DFT results

crystal  space group  theory  heat of formation [eV/atom]
B$_{4}$MoNb  Immm  PET-OMAD-S (machine-learned potential)  -0.55
BeCd$_{2}$SSe$_{2}$  Imm2  PET-OMat-S (machine-learned potential)  -0.65